DFT results

Compound	Symmetry	System	Theory	Theoretical band gap E_g [eV]
MgAg3	P63/mmc	(0001) surface, 7.1 Å film	HSE06	0.00